Calculated properties

HSE06 predicts that an O vacancy with added S near the interface of amorphous Al2O3 on amorphous InGaZnO4 (0.4 Å into the amorphous Al2O3 from interface 2) (remark: one site in one model; the defect moves or rebonds away from this site; includes a wider rearrangement of the stack; an unsure charge correction; its depth differs with its charge; this method missed its lab check) has a +6/+2 CTL referenced to the VBM of amorphous InGaZnO₄ of 1.54 eV.

DD-PBE0 on HSE06 geometries gives a cobalt-for-titanium substitution in anatase (TiO₂) (charge -2, spin 3/2, about C2 symmetry, nucleus: O with 2 Ti at 1.86 to 1.87 Å and 1 Co at 2.13 Å, 2.13 Å from the atom with the most spin, mean of 2 alike) an isotropic part of the ¹⁷O hyperfine tensor of -11.4 MHz, a ¹⁷O dipolar hyperfine coupling T (A∥ = a_iso + 2T) of -2.70 MHz, a ¹⁷O quadrupole coupling constant of 1.28 MHz and a Voronoi spin population of the atom of 0.048 electrons.

r²SCAN molecular dynamics predicts that the recoil ejection of H from the surface of initially bare Si(100), with buckled dimers (p(2×2)), then modified (added HCl: 6.8 per nm²) (kick along the outward normal to the H atom, which has 1 H-Si bond to the surface and lies 1.87 Å below the highest atom, 1.18 nm² cell at 0 K, one trajectory after a recoil of 3.861 eV) has a H restoring force (t = 50.95 fs) of 0.01 eV/Å.

ωB97X-D3(BJ) predicts that gaseous W((CH3)3CNH)Br4 has a net dipole moment of 5.90 D.

rev-vdW-DF2 gives CH₃CCHC(CH₃)O/NiAl(100) (Al-terminated) (remark: this method missed its lab check) a formation energy E_f with respect to gaseous CH₄, H₂O and H₂ of 2.57 eV.

HSE06 predicts that a sulfur-for-oxygen substitution adjacent to a zirconium-for-silicon substitution in quartz (SiO₂) (P3₂21) (charge +3, spin 1/2, about C1 symmetry, nucleus: O with 2 Si at 1.59 to 1.64 Å, 3.88 Å from the atom with the most spin) has a ¹⁷O HFC principal value Aii (lowest in magnitude) of -2.43 MHz, an intermediate-magnitude principal value of the ¹⁷O hyperfine tensor of -2.53 MHz, a principal component of A(¹⁷O) with the largest absolute value of -4.61 MHz and an A_iso^core(¹⁷O) of 0.38 MHz.

DD-PBE0 on HSE06 geometries gives a substitutional palladium impurity in diamond (C) (charge -1, spin 3/2, about Td symmetry, nucleus: Pd with 12 C at 1.87 to 2.58 Å, part of the defect and with the most spin) a Voronoi spin population of the atom of 0.853 electrons.

r²SCAN+rVV10 gives a loss peak (mostly the antisymmetric N-H stretch of hydrogen-bonded NH2 bonded to Hf and Si) in the infrared difference spectrum (after less before, reacting groups only, field normal to the surface, 20 cm-1 line width) of the step N-HfCl3* + N2H4 → N-HfCl2(NHNH2)* + HCl (earlier: HfCl4 binds at N-H and loses Cl as HCl) on NH₂/NH-terminated β-Si₃N₄(0001) (6.0 NH₂ nm⁻², 6.0 NH nm⁻²) (1.5 nm² cell) (remark: such values missed their lab check in r2SCAN+rVV10; the product may have lower forms) a harmonic frequency of 3468 cm-1.

r²SCAN+rVV10 gives the band of the bend of OH bonded to In and Zn (mixed with the Ga-O stretch of O bonded to Ga and Si; the lower in wavenumber of 2 such; one mode per cell) at the reacting site after the step O-H* + O-SiH2(NEt2)* → (O)2SiH2* + HNEt2 (earlier: SiH2(NEt2)2 binds at O-H and loses NEt2 as HNEt2) on InGaZnO₄ (amorphous, surface OH: 6.9 nm⁻²) (1.2 nm² cell) (remark: one small patch, and a learned potential made the glass; the product may have lower forms; less sure, as it couples to atoms that were held) a band composition (share of the assigned motion) of 52 %.

r²SCAN gives an O atom (bonded to 3 Ga; 2.80 Å from the defect) at an O vacancy holding one H (charge -1; as H on metal; the missing O was bonded to 1 In, 2 Ga and 1 Zn; nearest metals Ga at 1.7 Å, Zn at 2.1 Å, In at 2.3 Å, Ga at 2.6 Å and Ga at 3.4 Å) in amorphous multicomponent oxide with In, Ga and Zn cations in a mole ratio of 1:4:1 (remark: not checked against measurements; a learned potential made the glass; metals trap two of the electrons, and in HSE06 such forms are almost never as stable as charge +1; includes a lasting rearrangement of the glass; without the cell's charged background, about 0.2 eV higher per unit of positive charge; with the core hole its sign may differ) an initial-state O 1s core-level binding energy shift relative to the O average in the defect-free film of 0.00 eV and an O 1s binding energy shift in the initial-state approximation, relative to the same atom without the defect of 0.03 eV.

PBEsol predicts that an isolated Pd atom adsorbed on a bare, distorted cubic TaN(100) slab (unreacted with the surface) (remark: the same calculation in r2SCAN+rVV10 missed its lab check; a soft, vacancy-free slab, unlike the real crystal) has an Eb = E_slab + E_atom − E_slab+atom of 3.35 eV.

r²SCAN predicts that polar orthorhombic (Pca21) Hf0.5Zr0.5O2 with K on 6.25% of the cation sites and compensating vacancies on 4.69% of the O sites (stress-free, one quasi-random Hf15Zr15K2O61 cell) (remark: not checked against measurements; a more distorted form of the stress-free polar phase is lower) has a lattice constant a of 5.283 angstrom, a b-axis lattice parameter of 5.040 angstrom and a unit-cell parameter c of 5.135 angstrom.

r²SCAN+rVV10 gives the etch step F2(g) → F (on a further Ge and a further Si) + F (on the site's own Si), with the surface's Ge-Si parted (the first reaction of F2 near the Si-Ge dimer bond of (*GeH)(*Si)2SiH) on Si0.5Ge0.5(100)-(2×1), with one H on each dimer atom (at a site with one Si that starts bonded to H at 1.49, Si at 2.35, Si at 2.36 and Ge at 2.46 Å, 1.22 nm² cell) (remark: this method missed its lab check on barriers; another bond may react more easily; no saddle was found; one random arrangement of the alloy) an activation energy relative to the start of the reaction path of 0.00 eV.

harmonic transition-state theory on rev-vdW-DF2 predicts that the reaction SiH₃Cl* → SiH₃* + Cl* on Si-terminated NbSi₂(101̄2) precovered with 9.1 Cl per nm² (1.53 nm² cell) (remark: this method missed its lab check on clean surfaces' barriers; the surface itself rearranges; the layer rearranges into a lower form than its reference; an adsorbed state may be short-lived; the layer has a lower arrangement that the search missed; the barrier may be too high, as the path starts above the reactants' lowest state; counts from the reactant's rearranged layer; the top may be too high, as its layer is in a higher form than the reactant's; the search may have missed a lower arrangement of the layer; may include a further rebuilding of the surface) has a log10 k_fwd (s⁻¹) at 200 °C of -15.4, a log10 k_fwd (s⁻¹) at 300 °C of -10.8 and a log10 k_fwd (s⁻¹) at 400 °C of -7.6.

r²SCAN molecular dynamics predicts that the recoil ejection of NH3 from the surface of AlN(0001) surface with NH₂ on 75 % of the outermost Al atoms and NH₃ on the remaining 25 % (kick along the outward normal to the group NH3 as a whole, which has 1 N-Al bond to the surface and whose N lies 0.61 Å below the highest atom, 1.00 nm² cell at 0 K, one trajectory after a recoil of 2.618 eV) (remark: may be off, as the trajectory didn't conserve energy well) has an instantaneous restoring force experienced by the NH₃ moiety at time 10.3 fs of 1.98 eV/Å, an instantaneous restoring force experienced by the NH₃ moiety at time 23.8 fs of 1.31 eV/Å, an instantaneous restoring force experienced by the NH₃ moiety at time 40.3 fs of 0.54 eV/Å, an instantaneous restoring force experienced by the NH₃ moiety at time 64.3 fs of 0.16 eV/Å, an instantaneous restoring force experienced by the NH₃ moiety at time 89.8 fs of 0.16 eV/Å and an instantaneous restoring force experienced by the NH₃ moiety at time 119.8 fs of 0.10 eV/Å.

LAK on r²SCAN geometries gives a Ga atom (bonded to 4 O at 1.81 to 1.89 Å) in amorphous multicomponent oxide with In, Ga and Zn cations in a mole ratio of 2:3:1 (defect-free, quenched sample 6) (remark: such values missed their lab check; a learned potential made the glass) a ⁷¹Ga C_Q of -22.3 MHz.